With DFT-r2SCAN, we obtain for AgHS [P213] an average volume per atom of 21.3 Å³ per atom.

With DFT-r2SCAN, we obtain for Tb3Ga2 [I4/mcm] (remark: 4f moments left out) a net magnetic moment μ of 0.04 μB/atom.